Computed values

At the r2SCAN with HSE06 band edges level, an Au-for-Al substitution in Al$_{7}$BN$_{8}$ (space group No. 8) (ordered alloy, 4b site with 4 N nearest neighbors at an average distance of 1.90 Å, under the growth conditions most favorable for the defect, Δμ_Au = 0 eV and Δμ_Al = -2.23 eV relative to the elemental phases) (remark: the host itself is unstable; the chemical potentials are unsure; not converged with the cell's size; not checked against measurements) shows a defect formation energy of the +2 charge state for E$_{F}$ at the valence band edge of 3.07 eV, a defect formation energy of the +1 charge state for E$_{F}$ at the valence band edge of 3.60 eV, a defect formation energy of the 0 charge state for E$_{F}$ at the valence band edge of 5.24 eV, a defect formation energy of the -1 charge state for E$_{F}$ at the valence band edge of 7.64 eV, a defect formation energy of the -2 charge state for E$_{F}$ at the valence band edge of 10.21 eV and an E$_{form}$ (E$_{F}$ at midgap) of 5.10 eV.

According to r2SCAN with HSE06 band edges + a polaron self-interaction correction, a P-for-S substitution in Zn$_{4}$SeS$_{3}$ (space group No. 215) (ordered alloy, under the most favorable growth conditions for the defect, Δμ_P = -0.4 eV and Δμ_S = -1.77 eV relative to the elemental phases) (remark: not checked against measurements) has a defect formation energy of the 0 charge state for E$_{F}$ at the valence band edge of 1.19 eV.

At the r2SCAN with HSE06 band edges level, interstitial Mn in Ga3AlP4 (space group P-43m) (an ordered alloy, in the growth that favours it most, with chemical potentials relative to the elements of -0.48 eV for Mn) (remark: a lower state may be missing; the defect may not keep this charge in a larger cell; not checked against measurements) shows a defect formation energy of the -1 charge state for E$_{F}$ at the valence band edge of 5.60 eV and a defect formation energy of the -2 charge state for E$_{F}$ at the valence band edge of 8.24 eV.

According to r2SCAN with HSE06 band edges, a K-for-Be substitution in wurtzite beryllia (space group No. 186) (under the most favourable growth conditions for the dopant, Δμ_K = -1.59 eV and Δμ_Be = -4.85 eV relative to the elemental phases) (remark: not converged with the cell's size; not checked against measurements) has a defect formation energy of the -1 charge state for E$_{F}$ at the valence band edge of 9.07 eV and an E$_{form}$ (E$_{F}$ at midgap) of 4.29 eV.

At the r2SCAN+rVV10 with HSE06 band edges level, a H-for-Sb substitution in Al$_{4}$Sb$_{3}$As (space group No. 215) (ordered alloy, under the most favorable growth conditions for the defect, Δμ_H = -0.71 eV and Δμ_Sb = -0.48 eV relative to the elemental phases) (remark: an unsure finite-size correction; not checked against measurements) shows a defect formation energy of the -3 charge state for E$_{F}$ at the valence band edge of 7.62 eV.

According to r2SCAN+rVV10 with HSE06 band edges, the W interstitial in cristobalite-like germanium(IV) selenide (space group No. 122) (under the most favourable growth conditions for the dopant, Δμ_W = -1 eV relative to the elemental phase) (remark: a lower state may be missing; not checked against measurements) has a defect formation energy of the -4 charge state for E$_{F}$ at the valence band edge of 11.49 eV and an E$_{form}$ (E$_{F}$ at midgap) of 3.89 eV.

According to r2SCAN with HSE06 band edges + a polaron self-interaction correction, a K-for-Mg substitution in magnesium aluminum oxide spinel (space group No. 227) (under the most favourable growth conditions for the dopant, Δμ_K = -2.39 eV and Δμ_Mg = -5.07 eV relative to the elemental phases) (remark: not converged with the cell's size; not checked against measurements) has a defect formation energy of the 0 charge state for E$_{F}$ at the valence band edge of 4.34 eV.

According to r2SCAN with HSE06 band edges, Mn on Ga's site in luzonite Ga3AlAs4 (space group P-43m) (an ordered alloy, in the growth that favours it most, with chemical potentials relative to the elements of -1.03 eV for Mn and -0.9 eV for Ga) (remark: not checked against measurements) has a defect formation energy of the -1 charge state for E$_{F}$ at the valence band edge of 1.43 eV and an E$_{form}$ (E$_{F}$ at midgap) of 0.59 eV.